Simulation summary

| Formula | Symmetry | System | Functional | Remark | Result |
|---|---|---|---|---|---|
| CGe2Si4 | Cm | Ga_Ge (next to 2 Ge and 2 Si), 25% Ga-doped | PBE+D3 | - | density of states N(E) averaged over approximately EF ± 0.4 eV 0.114 states/eV per atom |
| AlAs4Ga2In2P | Cm | - | GFN1-xTB (tight binding) | - | G_Hill 24.45 GPa; isotropic Young's modulus in the Voigt–Reuss–Hill (VRH) scheme 65.15 GPa; highest Gamma-point phonon wavenumber of the calculated cell 366.2 1/cm |
| Ge2Pt3SiTi3 | I-4m2 | (100) facet, 4.2 Å thick film | DFT-PBE | - | WF 4.41 eV |
| C3Si5 | R3m | - | non-SCC DFTB (tight binding) | doubtful: it relaxed to a cell whose proportions differ from the given one's by over 8% | volume 14.9 A^3/atom |